DFT results

We ran r²SCAN+SOC on the (11-20) surface of KIrS2 [R3m] (12.9 Å film) and found that its electron affinity is 2.81 eV. We ran GGA-PBEsol on the (010) surface plane of Li₂NbO₃ [C2/m, no. 12] (4.4 Å thin film) and found that its electron affinity is 2.52 eV. We ran HSE06+D3(BJ) on a 2D sheet of manganese(II) fluorosulfate [P-3, no. 147] (3-layer stack) and found that its electron affinity is 1.70 eV. We ran r²SCAN on a (100) film of CsCdAs (about 9 Å thick (on the ordered crystal's own axes), with Bi for the outermost As) and found that its electron affinity is 2.40 eV. We ran MS1 on the (001) surface of Ba4SiCl4 [C2/m] (9.7 Å film) and found that its electron affinity is 1.86 eV. When a (010) film of MgTe (about 14 Å thick, with S for the outermost Te) is calculated with LDA, the electron affinity is 3.94 eV. We ran TASK on the (110) surface of CaYIr [F-43m] (7.1 Å film) and found that its electron affinity is 2.27 eV. We ran AM05 on the (110) surface plane of BaPdS₂ [Cmcm, no. 63] (11.3 Å thin film) and found that its electron affinity is 2.54 eV. We ran HISS on the (010) surface plane of Ag₂AuGaF₆ [C2/m, no. 12] (17.1 Å thin film) and found that its electron affinity is 4.06 eV. We ran LDA on a 2D sheet of LuSbI₆ [C2, no. 5] (2-layer stack) and found that its electron affinity is 3.81 eV. We ran r²SCAN+SOC on the (010) surface plane of Y₂ScN₃ [Immm, no. 71] (9.5 Å thin film) and found that its electron affinity is 2.71 eV. When the (100) surface plane of Hg₂ZnO₃ [Cmc2₁, no. 36] (15.8 Å thin film) is calculated with r²SCAN, the electron affinity is 5.03 eV. When a neutral Ti monovacancy in a sheet of ZrTi₂SnSe₈ (supercell size: 24 atoms) is calculated with HSEsol, the electron affinity is 5.40 eV. When the (001) surface plane of strontium orthosilicate [Fddd, no. 70] (16.1 Å thin film) is calculated with PBEsol+D3(BJ), the electron affinity is 2.31 eV. When neutral antisite Hf on the Sn sublattice in a sheet of Hf₂SnSe₆ (supercell size: 36 atoms) is calculated with HSEsol, the electron affinity is 5.49 eV. When the (100) surface plane of Li₅CuO₄ [C2/m, no. 12] (4.5 Å thin film) is calculated with GGA-PBEsol, the electron affinity is 4.49 eV. When the (11-20) surface plane of Ga₄AlP₃As₂ [R3m, no. 160] (5.9 Å thin film) is calculated with HISS+SOC, the electron affinity is 4.78 eV. When the (001) surface plane of KInGe₂O₆ [C2/c, no. 15] (10.9 Å thin film) is calculated with HSE, the electron affinity is 3.86 eV. We ran r²SCAN on a 2D sheet of HfSTe and found that its electron affinity is 4.82 eV. When the (010) surface plane of BiAsS₃ [Pnma, no. 62] (5.7 Å thin film) is calculated with LDA, the electron affinity is 4.83 eV. We ran r²SCAN+D3(BJ)-ATM+SOC on a 2D sheet of YSI [Pmmn, no. 59] (1-layer) and found that its electron affinity is 3.66 eV. When the (110) surface plane of GaInAs₂ [Pmc2₁, no. 26] (10.7 Å thin film) is calculated with sX-LDA, the electron affinity is 4.24 eV. We ran LDA on a (001) thin film of calcium hexafluorotitanate (thickness ~8 Å, Cl replacing the outermost F atoms) and found that its electron affinity is 5.10 eV. When a (100) film of CuNb2O6 (about 11 Å thick (on the ordered crystal's own axes)) is calculated with HISS (remark: not the ground state), the electron affinity is 3.75 eV. We ran r²SCAN on the (11-20) surface of Cd2HgSSe2 [P3m1] (10.6 Å film) and found that its electron affinity is 4.55 eV. We ran GGA-PBEsol on the (11-20) surface plane of V₂SiN₂S₂ [P-6m2, no. 187] (6.0 Å thin film) and found that its electron affinity is 5.48 eV. When the (010) surface plane of InAl₄P₂As₃ [Cm, no. 8] (8.0 Å thin film) is calculated with HSE, the electron affinity is 3.99 eV. We ran GGA-PBEsol on the (100) surface plane of K₂CdGeSe₄ [I-4, no. 82] (11.3 Å thin film) and found that its electron affinity is 3.78 eV. When a neutral Zr vacancy in a sheet of ZrS2Br2 (30-atom cell) is calculated with HISS, the electron affinity is 6.59 eV. When the (11-20) surface plane of CdZn₂S₂Se [R3m, no. 160] (5.9 Å thin film) is calculated with MVS, the electron affinity is 3.26 eV. We ran r²SCAN on the (11-20) surface plane of KBiSeTe [R3m, no. 160] (10.9 Å thin film) and found that its electron affinity is 3.18 eV. When the (100) surface of K2MgGeSe4 [I-42m] (11.9 Å film) is calculated with HSE, the electron affinity is 3.24 eV.